Task: estimate the r²SCAN on HSE06 geometries result for the V_Si-Liᵢ associate in silicon (charge +1, spin 1, about Cs symmetry, nucleus: Si with 3 Si at 2.35 to 2.36 Å, 3.97 Å from the atom with the most spin) (remark: rough, as it's sensitive to the k-mesh; the isotropic part lacks core polarization).
Answer: isotropic ²⁹Si hyperfine coupling a 3.87 MHz and axial ²⁹Si hyperfine coupling b (A∥ = a + 2b) 6.19 MHz